Simulation summary

formula, space group, system, functional, remark, result
monoclinic gallium oxide, -, "V(O)–Be(Ga), on the Ga site with 4 O neighbours at a mean 1.84 Å and the O site with 3 Ga neighbours at a mean 1.91 Å, net spin 1 μB at charge 0 and 0 μB at charge -1, in a metastable form at charge -1", HSE06 hybrid DFT, "one charge is never the lowest (negative U); such barriers missed their lab check, and real ones can be far lower", classical capture barrier from the configuration-coordinate curves (electron capture at charge 0) 0.22 eV
diamond cubic silicon, Fd-3m, "C(i)–Te(Si), net spin 1 μB at charge +1 and 0 μB at charge 0", HSE06 hybrid DFT, "from an extrapolated curve; such barriers missed their lab check, and real ones can be far lower", classical capture barrier from the configuration-coordinate curves (hole capture at charge 0) 0.65 eV
zinc-blende ZnSe, F-43m, "Au on Zn's site, net spin 1 μB at charge 0 and 0 μB at charge -1", DD-r2SCAN, "from an extrapolated curve; such barriers missed their lab check, and real ones can be far lower", classical capture barrier from the configuration-coordinate curves (hole capture at charge -1) 0.62 eV
wurtzite gallium nitride, P63mc, "Mn(Ga)–Ca(Ga), net spin 4 μB at charge -1 and 5 μB at charge -2", r2SCAN meta-GGA, "the pair isn't bound at some charges; from an extrapolated curve; such barriers missed their lab check, and real ones can be far lower", classical capture barrier from the configuration-coordinate curves (hole capture at charge -2) 1.41 eV
B4 zinc oxide, -, "Co(Zn) defect, net spin 4 μB at charge +1 and 3 μB at charge 0", r2SCAN meta-GGA, "such barriers missed their lab check, and real ones can be far lower", classical capture barrier from the configuration-coordinate curves (electron capture at charge +1) 0.00 eV
4H-silicon carbide, P63mc, "Al(C) defect, on the quasi-cubic site of C, net spin 1 μB at charge +2 and 2 μB at charge +1, in a metastable form at charge +1", r2SCAN meta-GGA, "the same atoms are lower as another defect; a lower electronic state was found; the spin is unsure; the carrier changes its orbital on the way; from an extrapolated curve; such barriers missed their lab check, and real ones can be far lower", classical capture barrier from the configuration-coordinate curves (hole capture at charge +1) 0.00 eV
IGZO, P2/m, "V(Ga)–Hf(In), with its cations ordered, on the In site with 6 O neighbours at a mean 2.19 Å, net spin 1 μB at charge +1 and 2 μB at charge 0, in a metastable form at charge +1", r2SCAN meta-GGA, "may be a broken-symmetry spin state; one charge is never the lowest (negative U); one charge would lose its carrier to a band; such barriers missed their lab check, and real ones can be far lower", classical capture barrier from the configuration-coordinate curves (hole capture at charge 0) 0.16 eV
Cu2O, Pn-3m, "vacancy of Cu, net spin 1 μB at charge 0 and 0 μB at charge -1, in a metastable form at charge 0", DD-r2SCAN, "from an extrapolated curve; such barriers missed their lab check, and real ones can be far lower", classical capture barrier from the configuration-coordinate curves (hole capture at charge -1) 0.77 eV; Marcus capture barrier (hole capture at charge -1) 0.59 eV
corundum (alumina), -, "H(i)–Ga(Al), net spin 1 μB at charge -2 and 0 μB at charge -3, in a metastable form at charge -2", HSE06 hybrid DFT, "it has rearranged away from the named sites; the pair isn't bound at some charges; such barriers missed their lab check, and real ones can be far lower", classical capture barrier from the configuration-coordinate curves (electron capture at charge -2) 0.11 eV; Marcus capture barrier (electron capture at charge -2) 0.10 eV
boron nitride, F-43m, "N(i) defect, net spin 2 μB at charge +1 and 1 μB at charge 0", DD-r2SCAN, "such barriers missed their lab check, and real ones can be far lower", classical capture barrier from the configuration-coordinate curves (hole capture at charge 0) 1.18 eV; Marcus capture barrier (hole capture at charge 0) 1.00 eV
zinc-blende gallium phosphide, -, "Rh(Ga) defect, net spin 1 μB at charge +1 and 0 μB at charge 0", DD-r2SCAN, "the spin is unsure; a lower electronic state was found; the carrier changes its orbital on the way; from an extrapolated curve; such barriers missed their lab check, and real ones can be far lower", classical capture barrier from the configuration-coordinate curves (hole capture at charge 0) 0.14 eV
w-aluminum nitride, -, "V(Al)–Sc(Al), net spin 3 μB at charge 0 and 2 μB at charge -1", HSE06 hybrid DFT, "the spin is unsure; such barriers missed their lab check, and real ones can be far lower", classical capture barrier from the configuration-coordinate curves (hole capture at charge -1) 1.01 eV; Marcus capture barrier (hole capture at charge -1) 0.47 eV
hafnium oxide, Pca21, "N(O) defect, on the O site with 3 Hf neighbours at a mean 2.10 Å, net spin 0 μB at charge +1 and 1 μB at charge 0", HSE06 hybrid DFT, "a lower electronic state was found; the carrier changes its orbital on the way; one vibration describes it poorly; from an extrapolated curve; such barriers missed their lab check, and real ones can be far lower", classical capture barrier from the configuration-coordinate curves (electron capture at charge +1) 0.00 eV
A-type lanthanum oxide, -, "Cu(La) defect, net spin 1 μB at charge +1 and 0 μB at charge 0", DD-r2SCAN, "it has rearranged away from the named sites; the same atoms are lower as another defect; the host also self-traps holes; from an extrapolated curve; such barriers missed their lab check, and real ones can be far lower", classical capture barrier from the configuration-coordinate curves (hole capture at charge 0) 0.01 eV
tetragonal rutile tin dioxide, -, "Cu(Sn) defect, net spin 3 μB at charge 0 and 2 μB at charge -1", DD-r2SCAN, "the spin is unsure; the carrier changes its orbital on the way; from an extrapolated curve; such barriers missed their lab check, and real ones can be far lower", classical capture barrier from the configuration-coordinate curves (hole capture at charge -1) 0.02 eV
monoclinic ZrO2, P21/c, "N on O's site, on the O site with 3 Zr neighbours at a mean 2.09 Å, net spin 1 μB at charge 0 and 0 μB at charge -1, in a metastable form at charge -1", HSE06 hybrid DFT, "one charge is never the lowest (negative U); such barriers missed their lab check, and real ones can be far lower", classical capture barrier from the configuration-coordinate curves (electron capture at charge 0) 1.05 eV; Marcus capture barrier (electron capture at charge 0) 0.95 eV
zircon (ZrSiO4), -, "V(Zr) defect, net spin 1 μB at charge +1 and 0 μB at charge 0", HSE06 hybrid DFT, "the carrier changes its orbital on the way; from an extrapolated curve; such barriers missed their lab check, and real ones can be far lower", classical capture barrier from the configuration-coordinate curves (hole capture at charge 0) 0.01 eV
zinc-blende gallium arsenide, -, "Fe(Ga) defect, net spin 5 μB at charge 0 and 4 μB at charge -1", HSE06 hybrid DFT, "such barriers missed their lab check, and real ones can be far lower", classical capture barrier from the configuration-coordinate curves (hole capture at charge -1) 0.21 eV; Marcus capture barrier (hole capture at charge -1) 0.20 eV
HZO, Pc, "Sb(Hf) defect, net spin 1 μB at charge -4 and 0 μB at charge -5", r2SCAN meta-GGA, "one charge is never the lowest (negative U); the same atoms are lower as another defect; an unsure charge correction; such barriers missed their lab check, and real ones can be far lower", classical capture barrier from the configuration-coordinate curves (electron capture at charge -4) 0.15 eV; Marcus capture barrier (electron capture at charge -4) 0.13 eV
zinc-blende indium phosphide, F-43m, "Pd(In) defect, net spin 2 μB at charge +1 and 3 μB at charge 0", r2SCAN meta-GGA, "the same atoms are lower as another defect; the spin is unsure; such barriers missed their lab check, and real ones can be far lower", classical capture barrier from the configuration-coordinate curves (electron capture at charge +1) 1.37 eV; Marcus capture barrier (hole capture at charge 0) 0.00 eV
quartz (silica), P3221, "V(Si)–P(Si), net spin 1 μB at charge -2 and 0 μB at charge -3, in a metastable form at charge -3", r2SCAN meta-GGA, "one charge is never the lowest (negative U); an unsure charge correction; one vibration describes it poorly; such barriers missed their lab check, and real ones can be far lower", classical capture barrier from the configuration-coordinate curves (electron capture at charge -2) 0.01 eV; Marcus capture barrier (electron capture at charge -2) 0.06 eV; Marcus capture barrier (hole capture at charge -3) 1.64 eV
β-Si3N4, P63/m, "Tc on Si's site, net spin 1 μB at charge -2 and 0 μB at charge -3, in a metastable form at charge -3", DD-r2SCAN, "one charge is never the lowest (negative U); a lower electronic state was found; such barriers missed their lab check, and real ones can be far lower", classical capture barrier from the configuration-coordinate curves (electron capture at charge -2) 0.07 eV; Marcus capture barrier (electron capture at charge -2) 0.05 eV
hafnium silicate, I41/amd, "B(Si) defect, net spin 1 μB at charge 0 and 0 μB at charge -1", DD-r2SCAN, "the carrier changes its orbital on the way; from an extrapolated curve; such barriers missed their lab check, and real ones can be far lower", classical capture barrier from the configuration-coordinate curves (hole capture at charge -1) 0.07 eV
zinc-blende boron arsenide, -, "As(B) defect, net spin 0 μB at charge +2 and 1 μB at charge +1", HSE06 hybrid DFT, "such barriers missed their lab check, and real ones can be far lower", classical capture barrier from the configuration-coordinate curves (hole capture at charge +1) 2.00 eV; Marcus capture barrier (hole capture at charge +1) 1.97 eV
B1 magnesium oxide, -, "Sc(Mg) defect, net spin 0 μB at charge +1 and 1 μB at charge 0", HSE06 hybrid DFT, "from an extrapolated curve; such barriers missed their lab check, and real ones can be far lower", classical capture barrier from the configuration-coordinate curves (electron capture at charge +1) 0.20 eV; Marcus capture barrier (electron capture at charge +1) 0.20 eV
diamond-cubic germanium, -, "F(i)–S(Ge), net spin 1 μB at charge 0 and 0 μB at charge -1", HISS, "one charge is never the lowest (negative U); it has rearranged away from the named sites; one vibration describes it poorly; such barriers missed their lab check, and real ones can be far lower", classical capture barrier from the configuration-coordinate curves (electron capture at charge 0) 0.07 eV
zinc-blende ZnS, F-43m, "S(Zn) defect, net spin 0 μB at charge +2 and 1 μB at charge +1", DD-r2SCAN, "the spin is unsure; a lower electronic state was found; such barriers missed their lab check, and real ones can be far lower", classical capture barrier from the configuration-coordinate curves (hole capture at charge +1) 0.02 eV
bixbyite indium oxide, -, "H(i)–C(O), net spin 1 μB at charge +2 and 0 μB at charge +1", HSE06 hybrid DFT, "it has rearranged away from the named sites; one charge is never the lowest (negative U); a lower electronic state was found; the host also self-traps holes; such barriers missed their lab check, and real ones can be far lower", classical capture barrier from the configuration-coordinate curves (hole capture at charge +1) 0.40 eV; Marcus capture barrier (hole capture at charge +1) 0.33 eV
zinc-blende gallium antimonide, F-43m, "V(Sb) defect, net spin 1 μB at charge 0 and 0 μB at charge -1", HISS, "one charge is never the lowest (negative U); the same atoms are lower as another defect; one vibration describes it poorly; such barriers missed their lab check, and real ones can be far lower", classical capture barrier from the configuration-coordinate curves (electron capture at charge 0) 0.00 eV
cubic yttrium oxide, -, "Co(Y) defect, on the Y site with 6 O neighbours at a mean 2.28 Å, net spin 4 μB at charge 0 and 3 μB at charge -1", DD-r2SCAN, "a real capture probably passes through an excited state; such barriers missed their lab check, and real ones can be far lower", classical capture barrier from the configuration-coordinate curves (electron capture at charge 0) 1.74 eV; Marcus capture barrier (electron capture at charge 0) 1.63 eV
rutile (titanium dioxide), -, "Os(Ti) defect, net spin 2 μB at charge +2 and 3 μB at charge +1", HSE06 hybrid DFT, "depends on the cell's size; such barriers missed their lab check, and real ones can be far lower", classical capture barrier from the configuration-coordinate curves (electron capture at charge +2) 0.42 eV; Marcus capture barrier (electron capture at charge +2) 0.49 eV